With PET-MAD-S 1.6 (machine-learned potential), we obtain for ferroelectric orthorhombic HfO$_{2}$ ([010] axis strained uniaxially by -3%) a strain energy per atom of 10.56 meV atom⁻¹ and a uniaxial stress (+ tensile, − compressive) of -9.856 GPa.
With AM05, we obtain for ZnPbF$_{6}$ in #148 ([1$\bar{1}$00] axis strained uniaxially by +3%) a strain energy per atom of 0.948 meV atom⁻¹ and a uniaxial stress (+ tensile, − compressive) of 0.844 GPa.
Calculations on Ga$_{3}$AlNAs$_{3}$ in #6 (+1% biaxial strain parallel to (001), zero out-of-plane strain) with PBEsol yield a strain energy per atom of 2.406 meV atom⁻¹ and an avg. in-plane stress (+ = tension) of 1.976 GPa.
Calculations on SrTiF$_{6}$ in #166 (-2.25% biaxial strain parallel to (0001), zero out-of-plane strain) with SOGGA yield a strain energy per atom of 8.664 meV atom⁻¹ and an avg. in-plane stress (+ = tension) of -4.303 GPa.